First-principles data

orthorhombic calcium magnesium hydride CaMg3H8 (space group Immm), at a pressure of 6 GPa / GLLB-SC / hole effective mass mh* harmonically averaged over directions: 0.988 m_e
tetragonal sodium scandium hafnium oxide NaScHf2O6 (space group I-42m), at a pressure of 8 GPa / GLLB-SC / hole effective mass mh* harmonically averaged over directions: 1.234 m_e
orthorhombic Pb2SbNbO6 (space group Pmm2) / PBE (remark: doubtful) / hole effective mass mh* harmonically averaged over directions: 1.579 m_e
Li2SbNbO6 (space group R-3), +2% uniaxial strain along [11-20] / PBEsol (remark: doubtful) / hole effective mass mh* harmonically averaged over directions: 2.123 m_e
c-HfO2, at a pressure of 9 GPa / PBEsol / hole effective mass mh* harmonically averaged over directions: 0.701 m_e
tetragonal CsGeI3 (space group P4/mbm) / PBE / hole effective mass mh* harmonically averaged over directions: 0.076 m_e
rhombohedral aluminum indium oxide AlInO3 (space group R3c) / AM05 (remark: doubtful) / hole effective mass mh* harmonically averaged over directions: 2.797 m_e
orthorhombic thorium cerium oxide Th2CeO6 (space group Immm), uniaxial strain ∥ [001]: -1.6% / r2SCAN+D4 (remark: doubtful) / hole effective mass mh* harmonically averaged over directions: 1.286 m_e
trigonal ordered MoS1.5Se0.5 (space group P3m1), +2.4% shear, axes [11-20] and [0001] / GFN1-xTB (tight binding) (remark: doubtful: it relaxed to a cell whose proportions differ from the given one's by over 8%) / hole effective mass mh* harmonically averaged over directions: 1.211 m_e / strain energy: 0.214 meV/atom / shear stress: 0.152 GPa
MgZnSi2N4 (space group Pc) / PBEsol / hole effective mass mh* harmonically averaged over directions: 1.133 m_e
SnSi6C7 (space group R3m) / LDA / hole effective mass mh* harmonically averaged over directions: 0.593 m_e
orthorhombic scandium indium aluminum nitride Sc2In3AlN6 (space group Amm2) / PBEsol (remark: doubtful) / hole effective mass mh* harmonically averaged over directions: 1.558 m_e
tetragonal BaTiO3 / rev-vdW-DF2 / hole effective mass mh* harmonically averaged over directions: 1.176 m_e
Ba3ZrTi2O9 (space group Pmm2) / PW91 (remark: doubtful) / hole effective mass mh* harmonically averaged over directions: 1.253 m_e
trigonal indium gallium phosphide InGa5P6 (space group P3m1), +1.8% shear, axes [1-100] and [11-20] / PBEsol / hole effective mass mh* harmonically averaged over directions: 0.311 m_e / strain energy: 1.025 meV/atom / shear stress: 0.871 GPa
cubic cesium silver indium chloride Cs2AgInCl6 (space group Fm-3m), lattice fixed to that of Cs2AgInBr6 / r2SCAN+D3(BJ)+SOC (remark: doubtful) / hole effective mass mh* harmonically averaged over directions: 0.866 m_e
rhombohedral yttrium lead tin oxide Y2PbSnO6 (space group R-3) / LAK (remark: doubtful) / hole effective mass mh* harmonically averaged over directions: 8.359 m_e
beta-Li3PO4 (space group Pmn21), at a pressure of 3 GPa / PBEsol / hole effective mass mh* harmonically averaged over directions: 3.019 m_e
tetragonal barium zinc nitride Ba2ZnN2 (space group I4/mmm), -3% (100) biaxial strain / r2SCAN / hole effective mass mh* harmonically averaged over directions: 0.727 m_e
beta-Si3N4 / LAK / hole effective mass mh* harmonically averaged over directions: 1.056 m_e
SnSiO4 (space group P21), -0.5% biaxial strain in the (010) plane / PBEsol / hole effective mass mh* harmonically averaged over directions: 4.687 m_e / strain energy: 0.279 meV/atom / average of the two in-plane principal stresses (tension taken as positive): -0.234 GPa
orthorhombic ordered Ge0.5Si0.5O2 (space group Fmmm), at a pressure of 8 GPa / LDA (remark: doubtful) / hole effective mass mh* harmonically averaged over directions: 1.660 m_e
monoclinic Sn2Pt2S7Se (space group Cm), +3% strain along the [100] axis, no transverse cell relaxation / r2SCAN+D3(BJ) / hole effective mass mh* harmonically averaged over directions: 1.183 m_e / strain energy: 1.716 meV/atom / uniaxial stress (+ tensile, − compressive): 0.900 GPa
rhombohedral scandium indium gallium oxide ScInGa2O6 (space group R3), uniaxial strain ∥ [1-100]: -2.4% / PBEsol (remark: doubtful) / hole effective mass mh* harmonically averaged over directions: 1.868 m_e
defect chalcopyrite CdIn2Te4 (space group I-4), +1.6% uniaxial strain along [001], other dimensions held / PBEsol / hole effective mass mh* harmonically averaged over directions: 0.172 m_e / strain energy: 1.065 meV/atom / uniaxial stress (+ tensile, − compressive): 0.611 GPa
GeSb2S2Te2, two-dimensional crystal, biaxial strain ε∥ = +0.8% / r2SCAN / hole effective mass mh* harmonically averaged over directions: 1.633 m_e
rutile ZnF2 (space group P42/mnm), uniaxial strain ∥ [001]: +1.5% / PBE (remark: doubtful) / hole effective mass mh* harmonically averaged over directions: 3.526 m_e
monoclinic AlBP2 (space group Pm), uniaxial strain ∥ [001]: -1% / PBE / hole effective mass mh* harmonically averaged over directions: 0.363 m_e / strain energy: 1.294 meV/atom / uniaxial stress (+ tensile, − compressive): -2.415 GPa
monoclinic hafnium zirconium oxide HfZr2O6 (space group C2), -3% strain along the [001] axis, no transverse cell relaxation / PW91 (remark: doubtful) / hole effective mass mh* harmonically averaged over directions: 1.995 m_e
monoclinic LuInSi2O7 (space group C2) / r2SCAN / hole effective mass mh* harmonically averaged over directions: 2.886 m_e
tetragonal barium tin titanium oxide Ba2SnTiO6 (space group P4/mmm) / PBE (remark: doubtful) / hole effective mass mh* harmonically averaged over directions: 1.293 m_e
monoclinic LiAlSbNbO6 (space group Pm) / r2SCAN (remark: doubtful) / hole effective mass mh* harmonically averaged over directions: 2.048 m_e